## tetragonal ordered Ni3Sn0.5Si0.5 (space group #123)
r2SCAN results
remark: the magnetic order is undecided
total magnetic moment per atom: 0.04 Bohr magnetons per atom

## BiOCl monolayer in contact with MoSi2 (110)
r2SCAN+rVV10 results
unrelaxed interfacial cleavage energy: 0.513 J m-2
sheet-to-surface distance: 2.87 Å
WF of the contact: 4.19 eV
shift of the vacuum level caused by the 2D overlayer: 0.0421 eV

## Cs2SnCl6 (111)/Cs2TeCl6 (111) heterojunction
r2SCAN+rVV10 with HSE06 band edges results
valence-band edge of Cs2SnCl6 above that of Cs2TeCl6: -1.30 eV
conduction-band edge of Cs2SnCl6 above that of Cs2TeCl6: -0.574 eV

## Sr2NBr (10-14)/SrAgP (0001) heterojunction
r2SCAN+rVV10 with HSE06 band edges results
valence-band edge of Sr2NBr above that of SrAgP: -1.51 eV
conduction-band edge of Sr2NBr above that of SrAgP: 0.423 eV

## 4H-SiC with a Ga0.7Hf0.3O1.65 overlayer
dielectric-dependent PBE0 results
remark: a learned potential made the glass
calculated insulator band gap: 5.28 eV

## trigonal HfTaSe4 (space group #156)
r2SCAN+rVV10 results
mass per unit volume: 7.79 g/cc
signed distance to the hull of all other phases (positive above): 50 meV atom⁻¹
cohesive energy: 5.50 eV atom⁻¹
total density of states (TDOS) at EF: 0.09 per eV per atom

## D03 triiron silicide
r2SCAN results
total magnetic moment per atom: 1.64 Bohr magnetons per atom
measured: saturation moment per atom = 1.27 μB (D0_3, 6.5 K, bulk, prepared at 800 C)

## ScAl3 (110)/SrAgP (10-10) stack
r2SCAN+rVV10 with HSE06 band edges results
remark: this method failed a lab check: a barrier's change between two metals on one substrate
barrier height ΦBn: 0.720 eV
barrier height ΦBp: 0.223 eV

## antifluorite-structured Na2O (110) with an Ag (001) overlayer
r2SCAN+rVV10 results
separation between the metal and substrate slabs: 2.40 Å

## LaH2 (110) covered by CuS (0001)
r2SCAN+rVV10 results
closest atomic contact across the interface: 1.63 Å

## P42/mnm RuO2(110) on Fm-3m Cu(111), fit 3
r2SCAN+rVV10 results
interfacial work of separation: 1.97 J m-2
closest atomic contact across the interface: 1.87 Å
contact potential difference V_CPD: 0.589 eV

## β-AlIn0.5Ga0.5O3/β-Al0.75Ga1.25O3 on β-Al0.5Ga1.5O3(010)
a dielectric-dependent hybrid with spin–orbit coupling results
remark: this method failed a lab check: barrier for holes
valence-band edge of β-AlIn0.5Ga0.5O3 above that of β-Al0.75Ga1.25O3: -0.0992 eV